Computed values

## monoclinic ZrO$_2$, space group P21/c, doped with cadmium (9.38% of cation sites) and containing 4.69% compensating oxygen vacancies, stress-free, one quasi-random Zr29Cd3O61 cell
DFT-PBEsol results
mean static permittivity (at fixed strain): 20.9
lowest principal static permittivity (at fixed strain): 18.2
middle principal static permittivity (at fixed strain): 21.5
highest principal static permittivity (at fixed strain): 23.0